Q: What does GGA-PBE give for the Se_Cl defect in Na2HCl (space group R-3m, No. 166) (under -0.8% of biaxial strain in the (0001) plane ({111} on the underlying cubic axes), 1 in 7)?
A: The net spin magnetisation per cell is 1 μ_B and the largest local spin magnetic moment μ_spin is 0.855 μ_B.

Q: What does GGA-PBEsol give for a neutral B interstitial in AlBP2 (space group P-4m2) (32-atom cell)?
A: The net spin magnetisation per cell is 1 μ_B and the largest local spin magnetic moment μ_spin is 0.116 μ_B.

Task: estimate the GGA-PBEsol result for the neutral V_Ga defect in indium gallium sulfide InGaS2 (space group Pmn21, No. 31) (32-atom cell) (remark: doubtful).
Answer: net spin magnetisation per cell 0.096 μ_B and largest local spin magnetic moment μ_spin 0.016 μ_B

Task: estimate the GGA-PBEsol result for the Ge_P defect (site 2 of 5) in Al6InP5As2 (space group Imm2, No. 44) (10% Ge) (remark: doubtful).
Answer: net spin magnetisation per cell 0.078 μ_B and largest local spin magnetic moment μ_spin 0.015 μ_B

Q: What does r²SCAN give for the neutral V_Si defect (next to 4 Sn) in Sn2SiGe3 (space group P3m1, No. 156) (36-atom cell) (remark: doubtful)?
A: The net spin magnetisation per cell is 0.386 μ_B and the largest local spin magnetic moment μ_spin is 0.053 μ_B.

Task: estimate the GGA-PBE result for the neutral V_Zn defect in body-centered tetragonal zinc(II) oxide (32-atom cell).
Answer: net spin magnetisation per cell 1.926 μ_B and largest local spin magnetic moment μ_spin 0.244 μ_B

Q: What does RPBE give for the neutral V_N defect (next to 1 Ge and 2 Si) in Ge3Si3N8 (space group R3, No. 146) (28-atom cell)?
A: The net spin magnetisation per cell is 1 μ_B and the largest local spin magnetic moment μ_spin is 0.427 μ_B.

Task: estimate the GGA-PBE result for N substituting for O (next to 1 Hf and 1 Zr) in Ba2HfZrO6 (space group P4/mmm) (8.33% N).
Answer: net spin magnetisation per cell 1 μ_B and largest local spin magnetic moment μ_spin 0.773 μ_B

Task: estimate the r²SCAN result for the neutral V_N defect (site 3 of 8) in GeSi5N8 (space group Pm, No. 6) (28-atom cell) (remark: doubtful).
Answer: net spin magnetisation per cell 0.500 μ_B and largest local spin magnetic moment μ_spin 0.051 μ_B

Q: What does GGA-PBEsol give for the neutral Ga_As defect (site 3 of 3) in Al2Ga2PAs3 (space group P1, No. 1) (32-atom cell) (remark: doubtful)?
A: The net spin magnetisation per cell is 0.076 μ_B.

Task: estimate the LDA result for the Mn_Cu defect (site 1 of 2) in kesterite-type CZTSe (under +2.4% of biaxial strain in the (001) plane, 1 in 8) (remark: doubtful: the moment doesn't fit the electron count, so bands are partly filled on this k-mesh).
Answer: net spin magnetisation per cell 4.469 μ_B and largest local spin magnetic moment μ_spin 4.311 μ_B

Q: What does GGA-PBEsol give for the N_O defect (next to 3 Mg and 1 Zn) in magnesium zinc oxide MgZnO2 (space group P3m1, No. 156) (under +0.8% of biaxial strain in the (0001) plane, 16.7% N)?
A: The net spin magnetisation per cell is 1 μ_B and the largest local spin magnetic moment μ_spin is 0.233 μ_B.